Calculated properties

With DFT-PBEsol, we obtain for Hf$_{3}$ZrO$_{8}$ (Pmm2, No. 25) (remark: doubtful) an orientationally averaged effective hole mass (harmonic average) of 1.259 m0.